DFT results

orthorhombic iron nickel boride (FeNiB<sub>2</sub>) (Amm2), uniaxially strained by +2.4% along [010]
functional: r2SCAN
net moment: 0.35 μB/atom

LuPd2 (I4/mmm)
functional: PET-OMat-S (machine-learned potential)
remark: without LO-TO splitting
top optical phonon: 145 cm-1

rhombohedral scandium gallium oxide (ScGaO<sub>3</sub>) (R32), under biaxial strain of +2.4% in the (0001) plane, other dimensions fixed
functional: SevenNet-l3i5 (machine-learned potential)
remark: without LO-TO splitting
top optical phonon: 586 cm-1

rhombohedral magnesium mercury oxide (Mg<sub>5</sub>Hg<sub>2</sub>O<sub>7</sub>) (R-3m)
functional: MACE-MPA-0 (machine-learned potential)
energy of formation: -2.04 eV/atom

RbCdF3 (Pm-3m), -2.25% biaxial strain in the (110) plane
functional: PBE
lowest optical phonon at the zone centre (negative if imaginary): 47.01 cm⁻¹
mean electronic relative permittivity: 2.398
long-wavelength refractive index (mean over directions): 1.549

hexagonal Nb<sub>4</sub>C<sub>3</sub>Hf (P6<sub>3</sub>/mmc), (0001) biaxial strain, ε = +1.5%
functional: PBEsol
strain normal to the (0001) plane: -0.960 %

B1 PbS, uniaxially strained by +2.4% along [001]
functional: PBEsol
density: 7.577 g/cm³
mean distance to the nearest neighbour: 2.945 Å
shortest distance from Pb to its first shell of neighbours: 2.945 Å
longest distance from Pb to its first shell of neighbours: 3.023 Å
mean transverse strain: -0.225 %
experimental value: unstrained PbS (cubic, Fm-3m): density = 7.5 g/cm³

rhombohedral La1 O6 Sc1 Y2 (R3), on the lattice of LaScBi2O6
functional: HSE06
calculated band gap: 5.38 eV